NiB (I41/amd), (114) surface, no spin / r²SCAN / work function Φ 5.09 eV
Re₅WZr₃(310) slab (Cmcm) / r²SCAN / work function Φ 3.90 eV
BaB₆(111) slab (Pm3̄m) / r2SCAN+rVV10 / work function Φ 3.90 eV; vs measured: BaB6 (Pm-3m): work function 3.45 eV (Richardson work function, thermionic emission)
cubic perovskite SrNbO3 (Pm-3m), (110) surface / r²SCAN / work function Φ 2.86 eV
Sc₅Se₆S₂(100) slab (P2₁) / r²SCAN / work function Φ 5.81 eV
Ta3VN4 (P-6m2), (11-20) surface / r²SCAN / work function Φ 4.69 eV
Ru₃B₂(202̄1) slab (P6₃/mmc) / r²SCAN / work function Φ 4.89 eV
In₃Se₄(0001) slab (R3̄m) / r2SCAN+rVV10 / work function Φ 5.17 eV
LaGeSe(001) slab (P4/nmm) / r²SCAN / work function Φ 5.20 eV
epsilon-SnCu₃(001) slab (Pmmn) / r²SCAN / work function Φ 4.56 eV
Cu₂Ba₂Te(011̄2) slab (R3̄m) / r²SCAN / work function Φ 3.15 eV
Sc₃Cs₄O₆(0001) slab (P3̄1m) / r²SCAN / work function Φ 2.47 eV
Fe₆Ta₆Ti(011̄2) slab (R3̄m) / r²SCAN / work function Φ 3.96 eV
AcRaS₂(105) slab (I4₁/amd) / r²SCAN / work function Φ 1.73 eV
Zr2C (R-3m), (10-14) surface / r2SCAN+rVV10 / work function Φ 3.67 eV
Al₂TiSi(112) slab (P4₂/mmc) / r²SCAN / work function Φ 4.22 eV